CrCdTlI6 in P312 by GGA-PBEsol → electron effective mass m* 0.73 mₑ
Pd7Ti2 in C2/m by MACE-MPA-0 (machine-learned potential) → G_H 51.89 GPa, E_VRH 139.4 GPa, polycrystalline Poisson's ratio ν (Hill average) 0.344, longitudinal sound speed in the polycrystalline material 4.758 km s⁻¹, isotropic aggregate V_S 2.322 km s⁻¹, elastic Debye temperature θ_D 307.5 K